Calculated properties

Q: What does r2SCAN+rVV10 give for WNbAlN3 (space group P-62m) (remark: doubtful: it includes the strain energy of another functional's geometry)?
A: The E − E(P-6 ordering) is -11.50 meV per atom.

Q: What does PW91 give for Pd6Si2Ge (space group P3) (remark: doubtful: it includes the strain energy of another functional's geometry)?
A: The E − E(P-6 ordering) is 17.67 meV per atom.